First-principles data

formula & system & functional & remark & result \\
\hline
decomposition of surface-bound HN(CH3)2 to surface-bound CH3NHCH2 and hydrogen adatom on Cu(111) & - & rev-vdW-DF2 & - & transition-state C–H bond length for the bond being broken 2.07 Å; abs(ν_imag) at the TS, rigid slab 75 1/cm; transition-state net Bader charge of the adsorbate 0.16 e; ZPE correction to the forward barrier -0.21 eV \\
hydroxylated low-quartz SiO2(0001) with 9.7 geminal Si-OH per nm² & etch step (*O)2SiF2 + HCl(g) → (*O)SiClF2 + *OH (HCl breaking the Si-O back bond), 1.44 nm² supercell & rev-vdW-DF2//r²SCAN+rVV10 & not checked against measurements & energy of adsorption before the reaction step (negative if bound) -0.49 eV; reaction energy from the separated reactants to the product 0.74 eV; reaction energy from the separated reactants to the product, at the best site found 0.25 eV \\